DFT results

| crystal | space group | method | remark | formation enthalpy [eV atom⁻¹] |
|---|---|---|---|---|
| monoclinic ZnGa2Se3Te | C2, no. 5 | HSE06 hybrid DFT | - | -0.69 |
| cubic TiNb2Mo intermetallic | Fm-3m, no. 225 | HSE06 hybrid DFT | doubtful: it includes the strain energy of another functional's geometry | 0.01 |
| tetragonal BaZn2Bi2 intermetallic | I4/mmm, no. 139 | PET-OMat-S (machine-learned potential) | - | -0.37 |
| tetragonal Nb2Pt intermetallic | I4/mcm, no. 140 | r²SCAN+D3(BJ)-ATM+SOC | doubtful: it includes the strain energy of another functional's geometry | -0.45 |